Compound  Space group  Case  Method  Remark  Result
Hf2IrPd  Fm-3m  lattice parameters set to Hf2MnPd values  DFT (r2SCAN)  -  lowest zone-center optical phonon frequency (negative if imaginary) 84.78 cm-1
BaAgSb  P63/mmc  -  hybrid DFT (HSE06)  doubtful: differences from other cells or methods may come from unequal k-meshes, smearings or other settings  calculated minimum vertical band gap 1.105 eV